DFT results

We ran r2SCAN+rVV10 on an AlGaN₂(100)/Ru(101̄1) stack (remark: an idealized interface; this method failed its lab check) and found that its inverse areal capacitance of the interface with ions held fixed is -1.9 m²/F and its added EOT (electronic response only) is -0.6 Å.
When a cubic ZrO₂(111) (distorted by relaxation)/cubic TaN(100) stack is calculated with r2SCAN+rVV10 (remark: an idealized interface; this method failed its lab check), the inverse areal capacitance of the interface with ions held fixed is -1.9 m²/F and the added EOT (electronic response only) is -0.7 Å.
We ran r2SCAN+rVV10 on a MgF₂(110)/Au(100) stack (remark: an idealized interface; this method failed its lab check) and found that its inverse areal capacitance of the interface with ions held fixed is 3.7 m²/F and its added EOT (electronic response only) is 1.3 Å.
When Pbca HfO2(010) on Fm-3m ZrN(100) is calculated with r2SCAN+rVV10 (remark: an idealized interface; this method failed its lab check), the inverse areal capacitance of the interface with ions held fixed is 1.0 m²/F and the added EOT (electronic response only) is 0.4 Å.
When an AlN(112̄0)/Nb(100) stack is calculated with r2SCAN+rVV10 (remark: an idealized interface; this method failed its lab check), the inverse areal capacitance of the interface with ions held fixed is -1.3 m²/F and the added EOT (electronic response only) is -0.4 Å.
We ran r2SCAN+rVV10 on an orthorhombic SrZrO₃(010)/Ir(100) stack (remark: an idealized interface; this method failed its lab check) and found that its inverse areal capacitance of the interface with ions held fixed is -1.7 m²/F and its added EOT (electronic response only) is -0.6 Å.
We ran r2SCAN+rVV10 on a Ca(OH)₂(0001)/Ru(0001) stack (remark: an idealized interface; this method failed its lab check) and found that its inverse areal capacitance of the interface with ions held fixed is -1.1 m²/F and its added EOT (electronic response only) is -0.4 Å.
When Pm-3m LaAlO3(110), distorted by relaxation, on P42/mnm RuO2(100) is calculated with r2SCAN+rVV10 (remark: an idealized interface; this method failed its lab check), the inverse areal capacitance of the interface with ions held fixed is 1.4 m²/F and the added EOT (electronic response only) is 0.5 Å.
We ran r2SCAN+rVV10 on a BaF₂(111)/TiC(100) stack (remark: an idealized interface; this method failed its lab check) and found that its inverse areal capacitance of the interface with ions held fixed is 1.8 m²/F and its added EOT (electronic response only) is 0.6 Å.
When a BeO(101̄0)/Mo₂N(100) stack is calculated with r2SCAN+rVV10 (remark: an idealized interface; this method failed its lab check), the inverse areal capacitance of the interface with ions held fixed is 0.2 m²/F and the added EOT (electronic response only) is 0.1 Å.
We ran r2SCAN+rVV10 on Pnma LaScO3(111) on I41/amd Mo2N(101), which rearranged (remark: an idealized interface; this method failed its lab check) and found that its inverse areal capacitance of the interface with ions held fixed is -0.3 m²/F and its added EOT (electronic response only) is -0.1 Å.
We ran r2SCAN+rVV10 on a PbZrO₃(001) (distorted by relaxation)/WC(101̄0) stack (remark: an idealized interface; this method failed its lab check) and found that its inverse areal capacitance of the interface with ions held fixed is 0.1 m²/F and its added EOT (electronic response only) is 0.0 Å.